rhombohedral Nb2V3Al intermetallic [R-3m, no. 166], (11-20)-plane biaxial strain: -2.4% / PET-OMAD-S (machine-learned potential) (remark: without LO-TO splitting) / highest Γ-point phonon frequency 476 cm^-1
orthorhombic lanthanum indium telluride LaInTe2 [Amm2, no. 38] / PBEsol (remark: without LO-TO splitting) / highest Γ-point phonon frequency 158 cm^-1
TiN [P-62m] / r2SCAN+SOC / N(E) within ~0.2 eV of E_F 0.843 states/eV per atom
CdMg4SeTe4 [I4/mmm], at 4 GPa / r2SCAN (remark: doubtful) / orientationally averaged electronic relative permittivity ε_r,∞ 8.163 / orientationally averaged refractive index in the long-wavelength limit 2.857
rhombohedral Pb4CdSTe4 [R3m, no. 160] / PBE0 / volume per atom 31.5 A^3/atom
rhombohedral gold silver chloride AuAgCl6 [R-3, no. 148], (0001)-plane biaxial strain: -1% / PBEsol / frequency of the lowest Γ-point optical mode (negative values denote imaginary frequencies) 56.80 cm^-1
Zn2Sn2AsBi2Sb [P1] / SevenNet-l3i5 (machine-learned potential) / G_Hill 10.06 GPa / aggregate Young's modulus Y (VRH) 27.75 GPa / maximum zone-centre vibrational frequency of the computational cell 198.6 cm^-1 / mixing enthalpy with respect to C2 Zn2Sn2AsSb3 and C2 Zn2Sn2AsBi3 4.772 meV/atom / Hill-averaged Poisson ratio 0.379 / speed of sound (longitudinal, polycrystalline) 2.865 km/s
cubic HfZn intermetallic [Pm-3m, no. 221] / r2SCAN / calculated VBM–CBM gap 0.00 eV